Calculated properties

According to DFT-r2SCAN, the (101) surface plane of orthorhombic indium vanadium oxide (In<sub>2</sub>VO<sub>5</sub>) (space group #62) has a work function of 4.37 eV.
At the HSEsol level, orthorhombic CuGaTeS (space group #24) shows a net moment of 0.00 μB/atom.